DFT results

Compound	Symmetry	Case	Method	Remark	Result
strontium scandium tungsten oxide (Sr₂ScWO₆)	R3̄	-	r2SCAN+U	-	atomic volume 12.9 A^3/atom
strontium indium tantalum oxide (Sr₂InTaO₆)	P2₁/c	at 300 K	r2SCAN	-	third- to second-order force ratio F3/F2 in percent at classical thermal displacements 15; percentage share of four-phonon interactions in the scattering of heat-conducting phonons 9; 100 × κC/(κP + κC) 13
Pb2Te3	C2/c	-	r2SCAN+rVV10	-	average Pb vibrational frequency ωav 53 cm^-1; average Te vibrational frequency ωav 84 cm^-1
GeB4O7	Pmn21	-	r2SCAN	signs depend on the cell's orientation	second harmonic generation (SHG) coefficient d32 -1.65 pm/V; second harmonic generation (SHG) coefficient d31 -1.27 pm/V; second harmonic generation (SHG) coefficient d33 1.05 pm/V